DFT results

EAM (force field) predicts that Au3Cu5 (space group No. 65) (external pressure of 6 GPa) has a lowest optical phonon at the zone centre (negative if imaginary) of 55.84 cm⁻¹.

rVV10 gives Sn2TiS2Se4 (space group No. 164) a lowest optical phonon at the zone centre (negative if imaginary) of -107.6 cm⁻¹.

r²SCAN gives MgZnAl (space group No. 216) a lowest optical phonon at the zone centre (negative if imaginary) of 222.6 cm⁻¹, an electron-phonon coupling constant λ of 0.313 and an electrons' mean free path at 300 K of 18.48 nm.

r²SCAN gives RbLiGeF6 (space group P312) (+1.2% shear strain between [0001] and [1-100]) a lowest optical phonon at the zone centre (negative if imaginary) of 64.09 cm⁻¹, a mean electronic relative permittivity of 1.866 and a long-wavelength refractive index (mean over directions) of 1.366.

GGA-PBEsol predicts that Ge2ZrTiO8 (space group No. 44) has a lowest optical phonon at the zone centre (negative if imaginary) of -55.79 cm⁻¹.

GGA-PBEsol predicts that Ca4N2ClI (space group P-6m2) (at 2 GPa) has a lowest optical phonon at the zone centre (negative if imaginary) of 68.97 cm⁻¹.

GGA-PBEsol predicts that LaCo2GeP (space group No. 107) has a lowest optical phonon at the zone centre (negative if imaginary) of 139.8 cm⁻¹.

r²SCAN gives BeMg3Te4 (space group No. 8) (-1.5% [010] uniaxial strain) a lowest optical phonon at the zone centre (negative if imaginary) of 42.10 cm⁻¹, a mean electronic relative permittivity of 5.452 and a long-wavelength refractive index (mean over directions) of 2.335.

rVV10 gives CsScS2 (space group No. 194) (-4.5% [1-100] uniaxial strain, lateral dimensions fixed) a lowest optical phonon at the zone centre (negative if imaginary) of 50.93 cm⁻¹.

r²SCAN+rVV10 gives Ca3Tl3SeS2Cl3 (space group Cm) (+2% uniaxial strain along [100], other dimensions held) a lowest optical phonon at the zone centre (negative if imaginary) of 41.45 cm⁻¹.

r²SCAN gives AgCu (space group No. 194) a lowest optical phonon at the zone centre (negative if imaginary) of 88.29 cm⁻¹.

GGA-PBEsol predicts that TaWTi2C4 (space group P3m1) has a lowest optical phonon at the zone centre (negative if imaginary) of 51.80 cm⁻¹.

r²SCAN gives TlCu2InCl6 (space group R-3) (at 2 GPa) a lowest optical phonon at the zone centre (negative if imaginary) of 29.16 cm⁻¹.

r²SCAN+D3(BJ) gives α-mercury sulfide (+1.6% biaxial strain in (11-20), no Poisson relaxation) a lowest optical phonon at the zone centre (negative if imaginary) of 35.72 cm⁻¹.

GGA-PBEsol predicts that MgZnS2 (space group No. 115) (+2% biaxial strain in (001), no Poisson relaxation) has a lowest optical phonon at the zone centre (negative if imaginary) of 105.4 cm⁻¹, a mean electronic relative permittivity of 5.055, a long-wavelength refractive index (mean over directions) of 2.248 and a birefringence (extraordinary less ordinary index) of -0.043.

GGA-PBEsol predicts that NiAs-type AuSn has a lowest optical phonon at the zone centre (negative if imaginary) of 53.32 cm⁻¹.

r²SCAN gives V5Ir (space group No. 65) a lowest optical phonon at the zone centre (negative if imaginary) of 175.8 cm⁻¹.

SOGGA gives YSc2InN4 (space group No. 123) ((001) plane strained biaxially by +2%) a lowest optical phonon at the zone centre (negative if imaginary) of -139.2 cm⁻¹.

LDA predicts that ScPdGa (space group No. 187) has a lowest optical phonon at the zone centre (negative if imaginary) of 98.09 cm⁻¹.

PET-OMat-S (machine-learned potential) gives TaNbNi4Al6 (space group I4/mmm) a lowest optical phonon at the zone centre (negative if imaginary) of 109.8 cm⁻¹.

rVV10 gives bismuthinite (Bi2S3) (space group Pnma) a lowest optical phonon at the zone centre (negative if imaginary) of 16.67 cm⁻¹.

r²SCAN gives LaCuSnS3 (space group No. 11) (+2% biaxial strain in (001), no Poisson relaxation) (remark: doubtful: it relaxed to a cell whose proportions differ from the given one's by over 8%) a lowest optical phonon at the zone centre (negative if imaginary) of 48.91 cm⁻¹, a mean electronic relative permittivity of 6.997 and a long-wavelength refractive index (mean over directions) of 2.645.

HSE gives antifluorite magnesium germanide a lowest optical phonon at the zone centre (negative if imaginary) of 217.7 cm⁻¹.

PET-MAD-S 1.6 (machine-learned potential) gives platinum ditelluride (space group No. 164) a lowest optical phonon at the zone centre (negative if imaginary) of 104.4 cm⁻¹.

HSE gives Sr3BiBr3 (space group Pm-3m) a lowest optical phonon at the zone centre (negative if imaginary) of 38.98 cm⁻¹.

HSE gives half-Heusler TiPtGe (+1% [001] uniaxial strain) a lowest optical phonon at the zone centre (negative if imaginary) of 201.7 cm⁻¹.

EAM (force field) predicts that Zr6PtPd (space group No. 200) has a lowest optical phonon at the zone centre (negative if imaginary) of 51.65 cm⁻¹.

GGA-PBEsol gives TaNbSi2C4 (space group No. 156) ((10-10) plane strained biaxially by -4.5%) a lowest optical phonon at the zone centre (negative if imaginary) of 50.32 cm⁻¹.

WC predicts that Na2Li2SrP2 (space group No. 166) has a lowest optical phonon at the zone centre (negative if imaginary) of 106.2 cm⁻¹.

EAM (force field) predicts that Ag3PdNi (space group No. 10) has a lowest optical phonon at the zone centre (negative if imaginary) of 47.86 cm⁻¹.

HSE predicts that Sc3Ru2Tl (space group No. 123) has a lowest optical phonon at the zone centre (negative if imaginary) of 68.98 cm⁻¹.

Stillinger-Weber (force field) gives CdHg5S2Se4 (space group No. 1) ((001) plane strained biaxially by -0.5%) a lowest optical phonon at the zone centre (negative if imaginary) of 51.70 cm⁻¹.